DFT results

With GGA-PBEsol, we obtain for La2PdO2 (100) (No. 139) (7.9 Å film) a surface energy per unit area of 0.75 J/m^2.
With GGA-PBEsol, we obtain for the (110) surface of V3PtN (C2/m) (10.6 Å film) a surface energy per unit area of 2.95 J/m^2.
Calculations on LaPt2SnP (110) (No. 129) (6.7 Å film) with HISS (remark: doubtful: it includes the strain energy of another functional's geometry) yield a surface energy per unit area of 1.06 J/m^2.
With HSE06, we obtain for the (101) surface of BeCu2I4 (I-42m) (15.8 Å film) a surface energy per unit area of 0.07 J/m^2.
Calculations on YTlSeTe (11-20) (No. 187) (4.2 Å film) with r²SCAN yield a surface energy per unit area of 0.40 J/m^2.
With HSE06, we obtain for ZrMoSi (100) (No. 62) (10.4 Å film) (remark: doubtful: it includes the strain energy of another functional's geometry) a surface energy per unit area of 3.16 J/m^2.
With MACE-MPA-0 (machine-learned potential), we obtain for Ag7Cu2 (100) (No. 2) (14.4 Å film) (remark: doubtful: a label or description may not fit the structure that was computed) a surface energy per unit area of 0.92 J/m^2.
Calculations on hexagonal YH3O3 (0001) (8.7 Å film) with N12-SX (remark: doubtful: it includes the strain energy of another functional's geometry) yield a surface energy per unit area of 0.60 J/m^2.
With GGA-PBEsol, we obtain for the (100) surface of Mn2B (I4/mcm) (10.0 Å film) (remark: doubtful) a surface energy per unit area of 4.11 J/m^2.
Calculations on Nb8Ir (001) (No. 69) (13.7 Å film) with r²SCAN yield a surface energy per unit area of 2.54 J/m^2.
With r²SCAN, we obtain for Sc3CuAl2 (101) (No. 123) (15.3 Å film) a surface energy per unit area of 1.65 J/m^2.
With r²SCAN, we obtain for TaNi4Al5 (101) (No. 123) (11.2 Å film) a surface energy per unit area of 2.44 J/m^2.
With GGA-PBEsol, we obtain for the (110) surface of CrIr (P4/mmm) (9.3 Å film) (remark: doubtful: the cells may be in different spin or electronic states, so their differences needn't come from the stated change) a surface energy per unit area of 3.41 J/m^2.
Calculations on CaMnAsH (100) (No. 129) (5.7 Å film) with HSE06 (remark: doubtful: it includes the strain energy of another functional's geometry) yield a surface energy per unit area of 0.94 J/m^2.
Calculations on SrYPt2P2 (11-20) (No. 164) (4.1 Å film) with LDA (remark: doubtful: it includes the strain energy of another functional's geometry) yield a surface energy per unit area of 1.49 J/m^2.
Calculations on MgPtAgGa (110) (No. 216) (4.5 Å film) with r²SCAN+SOC (remark: doubtful: it includes the strain energy of another functional's geometry) yield a surface energy per unit area of 0.88 J/m^2.
Calculations on La3GeS2 (001) (No. 71) (18.8 Å film) with HSE06 (remark: doubtful: it includes the strain energy of another functional's geometry) yield a surface energy per unit area of 0.81 J/m^2.
Calculations on Sc4SiTe3 (100) (No. 139) (14.2 Å film) with HSE06 (remark: doubtful: it includes the strain energy of another functional's geometry) yield a surface energy per unit area of 0.46 J/m^2.
With r²SCAN, we obtain for Co4Ni8Cu (100) (No. 12) (7.7 Å film) a surface energy per unit area of 2.66 J/m^2.
Calculations on the (100) surface of TaNO (I41md) (7.8 Å film) with vdW-DF2 (remark: doubtful: it includes the strain energy of another functional's geometry) yield a surface energy per unit area of 1.00 J/m^2.
Calculations on the (100) surface of NaIO3 (Pnma) (6.4 Å film) with r²SCAN+rVV10 yield a surface energy per unit area of 0.47 J/m^2.
Calculations on La4Sc (101) (No. 139) (3.6 Å film) with GGA-PBEsol yield a surface energy per unit area of 1.10 J/m^2.
With r²SCAN, we obtain for the (010) surface of Ti2CoNiSi2 (Pmc21) (13.8 Å film) a surface energy per unit area of 2.75 J/m^2.
Calculations on Fe5Pt2PdNi2 (110) (No. 47) (6.4 Å film) with r²SCAN (remark: doubtful: it includes the strain energy of another functional's geometry) yield a surface energy per unit area of 1.95 J/m^2.
With PET-OMat-S (machine-learned potential), we obtain for Ti2TaFe (110) (No. 123) (6.3 Å film) a surface energy per unit area of 2.01 J/m^2.
Calculations on Ni5Ge (010) (No. 65) (10.4 Å film) with MACE-MPA-0 (machine-learned potential) yield a surface energy per unit area of 2.87 J/m^2.
Calculations on Ru2PtNi (11-20) (No. 160) (8.0 Å film) with r²SCAN yield a surface energy per unit area of 2.57 J/m^2.
With optB88-vdW, we obtain for Sc5Ir4In (110) (No. 123) (4.4 Å film) (remark: doubtful: it includes the strain energy of another functional's geometry) a surface energy per unit area of 1.73 J/m^2.
Calculations on Sr2CaZn9 (100) (No. 12) (13.5 Å film) with GGA-PBEsol yield a surface energy per unit area of 0.74 J/m^2.
With GGA-PBEsol, we obtain for Sc5TiAs6 (010) (No. 12) (5.7 Å film) a surface energy per unit area of 1.55 J/m^2.
Calculations on the (110) surface of BiF3 (Cmcm) (13.7 Å film) with r²SCAN+D4+SOC (remark: doubtful: it includes the strain energy of another functional's geometry) yield a surface energy per unit area of 0.43 J/m^2.
Calculations on Ti5C4O (010) (No. 71) (8.5 Å film) with GGA-PBEsol yield a surface energy per unit area of 1.69 J/m^2.